Sn on Hf's site next to interstitial N in monoclinic HfO2 (P21/c) was studied in DFT-HSE06 (remark: Sn_Hf–N_i(+5) may not be converged; N_i can rearrange into a lower defect), where its binding energy (Fermi level at the host's own trapped hole's level, positive = bound) equals 0.67 eV.